{"formula": "C6H6CdINO3", "sg": "P-1", "xc": "r2SCAN+rVV10", "bulk over shear modulus": 2.56, "longitudinal sound speed [km/s]": 3.08, "transverse sound speed [km/s]": 1.56, "mean sound speed [km/s]": 1.75, "Debye temperature [K]": 224, "minimum lattice thermal conductivity [W/(m K)]": 0.64}
{"formula": "Ta₅Ni₄As₄", "sg": "I4/m", "xc": "DFT-r2SCAN", "remark": "metallic, and in good metals electrons carry most of the heat", "bulk over shear modulus": 2.37, "longitudinal sound speed [km/s]": 5.08, "transverse sound speed [km/s]": 2.64, "mean sound speed [km/s]": 2.96, "Debye temperature [K]": 362, "minimum lattice thermal conductivity [W/(m K)]": 0.98}